1. Mg10TlIn (#5), (001) in-plane biaxial strain of -2.4%: GGA-PBE (remark: doubtful) energy relative to the unstrained cell 5.468 meV/atom